Calculated properties

- hexagonal boron nitride [P-6m2], O_N (site 1 of 2), 1 in 24: rVV10 substitution energy 1.3 eV
- ilmenite-type lithium metaarsenate, Ge_As, 1 in 8: MACE-MPA-0 (machine-learned potential) substitution energy -0.4 eV
- CdS [P63mc], Cl substituting for S (site 2 of 4), 1 in 24: DFT (PBE) substitution energy 0.3 eV
- tetragonal scandium mononitride [I4/mmm], Si_N, under -3% of biaxial strain in the (001) plane, 1 in 16: MACE-MPA-0 (machine-learned potential) substitution energy 7.3 eV
- Ti3C2Si [P63/mmc], In substituting for Si, 1 in 8: DFT (PBE) substitution energy 0.8 eV
- Li2SnWO6 [R3], Hg substituting for Li (site 1 of 2), 1 in 8: DFT (LDA) (remark: doubtful: it includes the strain energy of another functional's geometry) substitution energy 5.3 eV
- WC-type niobium mononitride [P-6m2], S_N, 1 in 18: MACE-MPA-0 (machine-learned potential) substitution energy 2.4 eV
- monoclinic Ge₂SSe₃ [C2], P_Se (site 1 of 2), under +2% of biaxial strain in the (100) plane ({001} on the underlying tetragonal axes), 1 in 18: RPBE (remark: doubtful: it includes the strain energy of another functional's geometry) substitution energy 1.4 eV
- BeCl2 [C2/c], O substituting for Cl, 1 in 20: MACE-MPA-0+D3(BJ) (machine-learned potential) substitution energy 0.4 eV
- Hf4WC5 [R-3m], Zr substituting for Hf (site 1 of 2), 1 in 12: SevenNet-0 (machine-learned potential) substitution energy 0.2 eV
- tetragonal Cu-Al compound CuAl₃ [P4/mmm], In_Al (next to 12 Al), 1 in 24: PET-OMAD-S (machine-learned potential) substitution energy 0.7 eV
- hexagonal strontium copper phosphide SrCuP [P6₃/mmc], Si_P, 1 in 8: PET-OMat-S (machine-learned potential) substitution energy 1.6 eV
- triclinic Ti₆CN₅ [P-1], Se_N (site 1 of 3), 1 in 10: r²SCAN+SOC (remark: doubtful: it includes the strain energy of another functional's geometry) substitution energy 5.0 eV
- rhombohedral In₄PAs₂Sb [R3m], Si_Sb, 1 in 4: DFT (r2SCAN) (remark: doubtful) substitution energy 0.9 eV
- TiTaRu2 [P4/mmm], Nb substituting for Ti, 1 in 8: DFT (r2SCAN) substitution energy 1.4 eV
- rhombohedral magnesium cadmium zinc sulfide Mg₂CdZnS₄ [R3m], Br_S (next to 3 Mg and 1 Zn), 1 in 16: DFT (PBEsol) (remark: doubtful) substitution energy 1.5 eV